Calculated properties

According to r²SCAN, a neutral La vacancy in La4Ga2O9 [P21/c] (site 4e at 0.17 0.62 0.57, La-rich) has a formation energy of 12.6 eV. According to r²SCAN, a neutral Mo monovacancy (V_{Mo}) in CaMoB3 [#11] (Mo-rich chemical potentials) has a formation energy of 4.1 eV.